Simulation summary

CsICl2 (R-3m), (11-20) surface, 15.0 Å film by HSE06@PBE -> ionization potential 6.4 eV
α-cristobalite-like carbon dioxide, (1 0 0) surface, 8.0 Å film by r²SCAN -> ionization potential 8.7 eV
ordered Sb$_{2}$S$_{0.5}$SeTe$_{1.5}$, sheet by r²SCAN (remark: doubtful) -> ionization potential 5.4 eV
InAl$_{2}$P$_{3}$ (Imm2, no. 44), (0 1 0) surface, 11.9 Å film by HSE -> ionization potential 6.0 eV
delafossite silver indium oxide, (11-20) surface, 9.9 Å film by vdW-DF-cx -> ionization potential 5.1 eV
SrMg$_{2}$Bi$_{2}$ (P-3m1, no. 164), (11-20) surface, 7.3 Å film by GGA-PBE -> ionization potential 4.1 eV
zinc-blende Si$_{0.5}$Ge$_{0.5}$, (1 1 0) surface, 7.9 Å film, hydrogen-capped by HSE -> ionization potential 5.0 eV
ordered AlP$_{0.75}$As$_{0.25}$ (R3m, no. 160), (11-20) surface, 7.9 Å film by PBE+D3(BJ) -> ionization potential 5.6 eV
MgZn$_{2}$Te$_{3}$, (100) film, about 11 Å thick ({110} on the underlying cubic axes) by HSE -> ionization potential 5.9 eV
wurtzite aluminium nitride, (11-20) surface, 4.7 Å film by HSE06@PBE -> ionization potential 6.2 eV [measured: AlN (P63mc): ionisation energy = 9.5 eV (air-exposed epitaxial film, unchanged after sputter and anneal, synchrotron ARUPS)]
PbS, sheet by GGA-PBEsol -> ionization potential 4.4 eV
ordered Ga$_{0.2}$Al$_{0.8}$P (R3m, no. 160), (11-20) surface, 3.9 Å film by PBE+D3(BJ) -> ionization potential 6.1 eV